First-principles data

formula  symmetry  case  method  computed band gap [eV]
In2AlGaS4  C2  -  GW (G0W0@r2SCAN)  1.1
AlLi₂O₄Y  I-42m  -  GW (G0W0@PBEsol)  7.1
MgN₂Zr  I4₁/amd  -  revM11  6.6
Ag₂SSiTe₃Zn  Cm  fixed Ag₂CdSiSTe₃ cell  B3LYP  1.0